BF3* on bixbyite In2O3(111) fluorinated with 3.4 bridging F per nm², non-dissociative adsorption, θ = 0.56 nm⁻² by r2SCAN+rVV10 → shortest bond from adsorbate F to surface In 2.25 Å, shortest bond from adsorbate B to surface O 1.45 Å, largest change in B-F bond length on adsorption 0.135 Å